At the r²SCAN level, an Ag4BaSb2(1 0 0) slab (P4_2/mnm) (4.2-Å-thick slab) shows a density of states within about 0.2 eV of the Fermi energy of 0.249 states/eV per atom.